- As2 Bi1 Cd3 P1 [No. 187]: DFT-PBEsol (remark: doubtful) average DOS within approximately ±0.2 eV of the Fermi level 0.165 states/eV per atom
- CuFeSe2 (copper iron selenide) [No. 156], -0.75% (0001) biaxial strain: DFT-PBE average DOS within approximately ±0.2 eV of the Fermi level 1.032 states/eV per atom, mean magnitude of the group velocity on the Fermi surface 2.013 10⁵ m/s, spin polarization near the Fermi level -34.45 %, maximum spin magnetic moment on a single atom 3.131 μ_B, strain energy 0.559 meV/atom, average in-plane normal stress (+ tensile, − compressive) -0.549 GPa
- CSi5 [I-4m2]: LAK (remark: doubtful) average DOS within approximately ±0.2 eV of the Fermi level 0.018 states/eV per atom
- Mg2AgSn2 intermetallic [No. 141], +2.25% biaxial strain in (100), no Poisson relaxation: DFT-PBEsol average DOS within approximately ±0.2 eV of the Fermi level 0.434 states/eV per atom, average in-plane normal stress (+ tensile, − compressive) 2.412 GPa
- WN (tungsten nitride) [No. 186], +2.4% (10-10) biaxial strain: PW91 average DOS within approximately ±0.2 eV of the Fermi level 0.632 states/eV per atom, mean magnitude of the group velocity on the Fermi surface 4.179 10⁵ m/s
- HfTa2C3 (hafnium tantalum carbide) [No. 139], uniaxial strain ε = +0.8% along [100]: DFT-r2SCAN average DOS within approximately ±0.2 eV of the Fermi level 0.272 states/eV per atom
- CoPt2NiSi2 (cobalt platinum nickel silicide) [No. 160]: WC average DOS within approximately ±0.2 eV of the Fermi level 0.673 states/eV per atom
- ReMoS4 (rhenium molybdenum sulfide), 2D sheet: DFT-PBEsol average DOS within approximately ±0.2 eV of the Fermi level 0.495 states/eV per atom
- TiTaSi2 (titanium tantalum silicide) [No. 187], uniaxial strain ε = -1.2% along [001]: DFT-PBE average DOS within approximately ±0.2 eV of the Fermi level 0.466 states/eV per atom, mean magnitude of the group velocity on the Fermi surface 6.065 10⁵ m/s
- Ta3Al5 [Pmmm], +1% biaxial strain in the (001) plane: DFT-PBE average DOS within approximately ±0.2 eV of the Fermi level 0.530 states/eV per atom, strain energy 2.182 meV/atom, average in-plane normal stress (+ tensile, − compressive) 2.040 GPa
- CaMoO3 [Cmcm]: DFT-PBEsol average DOS within approximately ±0.2 eV of the Fermi level 0.444 states/eV per atom
- InGaP2 [P4/mmm]: DFT-PBE average DOS within approximately ±0.2 eV of the Fermi level 0.334 states/eV per atom